Computed values

Compound & Symmetry & Method & Electron effective mass [electron masses] \\
\hline
RbSrPSe4 & P21/m & r²SCAN+rVV10 & 0.75 \\
C4H12AuN & P4/nmm & r²SCAN+rVV10 & 1.20 \\
K2Dy(CO3)(PO4) & P21/m & r2SCAN & 0.60 \\
RaMg2H6 & P4/mmm & r2SCAN & 0.40 \\